DFT results

Calculations on L12 MnPd3 (Pm-3m) with DFT-LDA yield a calculated band gap of 0.00 eV.